Computed values

Crystal & Case & Functional & Remark & Lower bound on the uptake rate on Cu(111) relative to that on Al$_{2}$O$_{3}$ at 150 °C, as log10 & Lower bound on the uptake rate on Cu(111) relative to that on Al$_{2}$O$_{3}$ at 250 °C, as log10 & Lower bound on the uptake rate on Cu(111) relative to that on Al$_{2}$O$_{3}$ at 350 °C, as log10 & Upper limit of log10 of the uptake rate on Cu(111) over that on Al$_{2}$O$_{3}$ at 150 °C & Upper limit of log10 of the uptake rate on Cu(111) over that on Al$_{2}$O$_{3}$ at 250 °C & Upper limit of log10 of the uptake rate on Cu(111) over that on Al$_{2}$O$_{3}$ at 350 °C \\
\hline
bare Cu(111) versus amorphous Al2O3 with 7.2 OH per nm² & initial uptake of (cyclopentadienyl)trimethoxohafnium with no inhibitor, precursor at 10 Pa & transition-state theory on optB88-vdW//r²SCAN+rVV10 (no better than guessing on published processes) & r2SCAN+rVV10 missed its lab check on sticking probabilities; first steps on ideal surfaces, not a film's selectivity; one patch of a glass that a learned potential made; the limits are for a further step that takes 1 s or no time; the slab has a lower form; this approach missed its lab check on selectivity & -6.0 & -8.6 & -10.5 & -4.4 & -5.1 & -5.5 \\